crystal & case & theory & remark & lowest segregation energy, referenced to a substitutional site in bulk Mo (negative values favour segregation) [eV] \\
\hline
Re-doped Σ9 (221)[1-10] symmetric tilt grain boundary in bcc Mo & solute concentration at the boundary of 1 atom/0.89 nm² & DFT (PBEsol) & the same calculation in r2SCAN missed its lab check & -0.48 \\